- HgSTe3Zn3 (space group Amm2, No. 38): r²SCAN+rVV10 computed energy band gap 0.50 eV
- AtSe (space group P-1, No. 2): DFT (LDA) (remark: doubtful: it relaxed to a cell whose proportions differ from the given one's by over 8%) computed energy band gap 0.28 eV
- Pt2S2Se4Zr (space group C2/m, No. 12): DD-PBE0 computed energy band gap 0.96 eV
- Ni5Al3 (space group Cmmm): DFT-HSE06 computed energy band gap 0.00 eV
- AuLaO2 (space group R-3m, No. 166), pressurized to 12 GPa: DFT-r2SCAN computed energy band gap 2.79 eV
- AuCsMgTe2 (space group Cmme, No. 67), -1.5% equibiaxial strain in (010): DFT-HSE06 computed energy band gap 2.92 eV
- AlMoV4 (space group P4/mmm, No. 123): r²SCAN+SOC computed energy band gap 0.00 eV
- In2P2S2Se3Te3 (space group P1, No. 1): DD-RSH-CAM computed energy band gap 1.96 eV
- AlGa3P2Sb2 (space group R3m, No. 160): DFT-HSE06 computed energy band gap 0.30 eV
- MgS2Te2Zn3 (space group R3m, No. 160), in the unit cell of CdZn3S2Te2: DFT-HSE06 computed energy band gap 1.39 eV
- WPt2 (space group Immm), +1% biaxial strain in the (001) plane: OFR2 computed energy band gap 0.00 eV
- K3S2Se2Ta (space group Fmm2, No. 42): DFT-HSE06 computed energy band gap 3.17 eV
- ordered InSe0.75S0.25 (space group Cm, No. 8): r²SCAN+D4 computed energy band gap 0.96 eV
- Be2SSe4TeZn4 (space group P1, No. 1): DFT-r2SCAN computed energy band gap 2.23 eV
- As4Ga3In4P3 (space group R3m, No. 160), under uniaxial strain of +3% in the [0001] direction: PBE0 computed energy band gap 1.08 eV
- Sr2MnO2Cl2 (space group I4/mmm), +1.6% uniaxial strain along [001]: MS1 computed energy band gap 0.00 eV